Computed values

mBEEF gives a neutral native Al interstitial (Al_i) in Al8As7Sb (#8) (48-atom simulation cell, with respect to the elemental phases) (remark: doubtful: it includes the strain energy of another functional's geometry) a formation enthalpy of 3.6 eV.

HSE03 gives the (11-20) facet of Ti2SnN (#194) (6.3-Å-thick slab) (remark: doubtful: it includes the strain energy of another functional's geometry) a specific surface energy of 1.6 J m-2.

r2SCAN+D3(BJ)-ATM predicts that Hf5S2Se6Te2 (P3m1) has a DOS near E_F (about ±0.4 eV) of 0.172 states/eV per atom.

r2SCAN meta-GGA gives a neutral Mg vacancy in MgTiCu4 (F-43m) (24-atom cell, from the pure elements) a formation enthalpy of 1.9 eV.

rev-vdW-DF2 predicts that a 2D slab of Sc2STe2 (#8) (2 monolayers) has an E_vac − E_F of 5.2 eV.

DFT (PBEsol) predicts that the (1 0 0) facet of V2TiMoO8 (#35) (9.7-Å-thick slab) (remark: doubtful) has an E_vac − E_F of 5.1 eV.

r2SCAN meta-GGA predicts that Sr2PdCuAs2 (#187) (remark: doubtful: the k-mesh, or the interpolation on it, may be too coarse) has a DOS near E_F (about ±0.4 eV) of 0.261 states/eV per atom.

r2SCAN meta-GGA gives Ti2Co3Al (#123) a DOS near E_F (about ±0.4 eV) of 0.416 states/eV per atom, a near-E_F spin polarization of 71.17 % and a maximum site-projected spin moment of 1.337 μB.